## amorphous InGaZnO4 with a low mass density of 5.53 g cm⁻³, O atom (bonded to 2 In and 1 Ga; 3.81 Å from the defect) at an O vacancy holding two H (charge +2; as one H on metal and a hydroxyl; the missing O was bonded to 2 In, 1 Ga and 1 Zn; nearest metals Ga at 1.7 Å, Zn at 2.0 Å, In at 2.6 Å, In at 2.9 Å and Ga at 3.1 Å)
HSE06 on r2SCAN geometries results
remark: such values missed their lab check; a learned potential made the glass
quadrupole coupling C_Q of ¹⁷O: 5.10 MHz